Computed values

SbSe (Imm2), valence-band holes; r²SCAN with spin–orbit coupling (remark: The undoped crystal's own electrons and holes change the coefficient by 10 μV/K or more up to 10²⁰ per cm³ at 300 K, up to 10²⁰ at 600 K and up to 10²⁰ at 900 K, and the second set's often at heavier doping and lower temperature too. Those values, of which some even have their sign reversed, hang on the overlap, and on giving electrons and holes the same relaxation time. r2SCAN can close a real gap. HSE06 gives these bands a gap of 0.02 eV); highest power factor over relaxation time (300 K) 19 ×10¹⁰ W/(m K² s); highest power factor over relaxation time (600 K) 56 ×10¹⁰ W/(m K² s); highest power factor over relaxation time (900 K) 90 ×10¹⁰ W/(m K² s)
CsAg3S2 (C2/m), valence-band holes; r²SCAN with spin–orbit coupling (remark: The undoped crystal's own electrons and holes change the coefficient by 10 μV/K or more up to 10¹⁸ per cm³ at 600 K and up to 10¹⁹ at 900 K, and the second set's often at heavier doping and lower temperature too. Those values, of which some even have their sign reversed, hang on the gap, and on giving electrons and holes the same relaxation time. r2SCAN usually makes a gap too narrow. HSE06 gives these bands a gap of 1.31 eV); highest power factor over relaxation time (300 K) 12 ×10¹⁰ W/(m K² s); highest power factor over relaxation time (600 K) 24 ×10¹⁰ W/(m K² s); highest power factor over relaxation time (900 K) 34 ×10¹⁰ W/(m K² s)